First-principles data

amorphous In-Ga oxide (In:Ga = 1:2), O atom (bonded to 2 In and 1 Ga; 3.34 Å from the defect) at an O vacancy (charge +2; the missing O was bonded to 3 Ga; nearest metals Ga at 2.1 Å, Ga at 2.4 Å, Ga at 2.5 Å, In at 3.2 Å and Ga at 3.3 Å)
functional: LAK on r²SCAN geometries
remark: such values missed their lab check; a learned potential made the glass
quadrupole coupling C_Q of ¹⁷O: 4.72 MHz

clean Mo(110) surface, band of the up-and-down vibration of H bonded to three Mo (mixed with the in-plane vibration of H bonded to three Mo; 2 modes per cell) at the reacting site after the step H2 → H* + H* (H2 dissociates at a bond to H), 1.1 nm² cell
functional: rev-vdW-DF2
remark: not checked against measurements; the product may have lower forms
infrared intensity (per cell, field normal to the surface): 0.8 km/mol